crystal	symmetry	case	functional	remark	result
Ca-doped monoclinic ZrO₂ (P21/c) with Ca on 3.12% of cation sites and charge-compensating vacancies on 1.56% of O sites	-	in-plane lattice fixed to the polar phase's (111) plane at +2% biaxial strain, most stable orientation of this phase, one Zr₃₁CaO₆₃ special quasirandom structure	DFT-PBEsol	not checked against measurements	relative energy with respect to the ferroelectric Pca2_1 film -15.2 meV per formula unit
gaseous InCl3⁺	-	doublet, cation of: indium trichloride	ωB97X-D3(BJ)	-	harm. freq. (mode 1/6, ascending) 56 1/cm; harm. freq. (mode 2/6, ascending) 83 1/cm; harm. freq. (mode 3/6, ascending) 189 1/cm; harm. freq. (mode 4/6, ascending) 253 1/cm; harm. freq. (mode 5/6, ascending) 363 1/cm; harm. freq. (mode 6/6, ascending) 477 1/cm
alpha-quartz SiO2	P3221	F on O's site next to a vacancy of Si, charge -2, spin 1/2, about C1 symmetry, nucleus: O with 1 Si at 1.58 Å, 2.29 Å from the atom with the most spin	DFT-HSE06	HSE06, which gave the structure, may spread the hole too far	a_iso(¹⁷O) -121 MHz; A_dip(¹⁷O) (A∥ = A_iso + 2A_dip) -49.3 MHz; ¹⁷O nuclear quadrupole coupling e²Qq/h -5.73 MHz; asymmetry parameter η 0.72; N↑ − N↓ in the atom's Voronoi cell 0.316 electrons; integrated s spin density inside the atomic PAW sphere 0.017 electrons
gaseous Cu(CO)3	-	name: tricarbonylcopper	ωB97M-V//ωB97X-D3(BJ)	-	C 2p character of the excess-electron orbital in the relaxed anion 64 %; O 2p character of the excess-electron orbital in the relaxed anion 23 %; proportion of the added electron's orbital lying outside the occupied shells of the free atoms at the optimized anion geometry 13 %; rms radius of the added electron's orbital at the anion equilibrium geometry 2.4 Å
bare W(110)	-	tetraisopropoxohafnium adsorbed on a full inhibitor layer of acetic acid (bound by AcOH → C2H3O2* + ½ H2; 7.4 per nm²), 1.48 nm² cell, gas at 10 Pa	transition-state theory on optB88-vdW//r2SCAN+rVV10	not checked against measurements; with estimated vibrations	log10(θ) at adsorption-desorption equilibrium for the intact molecule, 250 °C, reactions ignored -5.7
Ir	No. 225	free-standing (111) nanofilm (thickness 1.11 nm), 5 atomic layers thick, top surface covered by an ordered fluorine overlayer at 7.8 atoms nm⁻²	DFT-r2SCAN	-	adsorbate height h_F measured from the film's topmost atom 1.93 Å; closest contact distance from adsorbed fluorine to any iridium atom 1.93 Å
4H-SiC(0001), with one OH on each top Si atom	-	reaction O-H* + SiMe3(NMe2) → O-SiMe3* + HNMe2 (first ligand exchange), 0.98 nm² supercell	rev-vdW-DF2//r2SCAN+rVV10	not checked against measurements; on the hexagonally stacked one of this polytype's two terraces	adsorption energy before reaction (negative if bound) -0.55 eV; energy of reaction between isolated reactants and isolated products -0.32 eV; reaction energy excluding product desorption (separated reactants to adsorbed products) -0.91 eV; desorption energy of the volatile product 0.59 eV
amorphous MgSiO3	-	reaction Mg-O + HF → Mg-F + H-O of one molecule with one Mg-O bond, mean over 3 typical bonds	r2SCAN on r2SCAN+rVV10 geometries	the same calculation in r2SCAN+rVV10 missed its lab check on reaction energies; a learned potential made the glass; the search is unsure in glasses with a metal; many such bonds gave no path; at some sites the attacked bond doesn't fully break	Δ_rE relative to the infinitely separated molecule and glass, negative if exoergic -0.20 eV